Task: estimate the r2SCAN+rVV10 result for the band of the bend of OH bonded to Si (the lower in wavenumber of 2 such; 3 modes per cell) at the reacting site before the step O-H* + O-Ru(C5H5)* → (O)2Ru* + CpH (earlier: RuCp2 binds at O-H and loses Cp as CpH) on amorphous SiO2 with 4.1 OH/nm² (cell covering 1.5 square nanometres) (remark: not checked against measurements; one small patch, and a learned potential made the glass).
Answer: IIR per cell (E ⊥ surface) 95 km/mol